Computed values

r²SCAN with HSE06 band edges predicts that an iron substitutional on dysprosium in tetragonal DyBi$_2$O$_4$I (P4/mmm) has a number of unpaired spins in the 0 charge state (4f electrons not counted) of 5 and a number of unpaired spins in the -1 charge state (4f electrons not counted) of 4.

r²SCAN with HSE06 band edges predicts that the Nb_Dy defect in tetragonal NbDyO4 (remark: further charges may be stable) has a number of unpaired spins in the +2 charge state (4f electrons not counted) of 0.00, a number of unpaired spins in the +1 charge state (4f electrons not counted) of 1 and a number of unpaired spins in the 0 charge state (4f electrons not counted) of 2.

r²SCAN with HSE06 band edges predicts that the Dy_Ba defect in Ba2MgB2O6 (R-3m) has a number of unpaired spins in the +1 charge state (4f electrons not counted) of 0.00, a number of unpaired spins in the 0 charge state (4f electrons not counted) of 1, a number of unpaired spins in the -1 charge state (4f electrons not counted) of 0.00 and a number of unpaired spins in the -2 charge state (4f electrons not counted) of 1.

r²SCAN with HSE06 band edges predicts that the Tm_Al defect in B1 AlN has a number of unpaired spins in the 0 charge state (4f electrons not counted) of 0.00 and a number of unpaired spins in the -1 charge state (4f electrons not counted) of 1.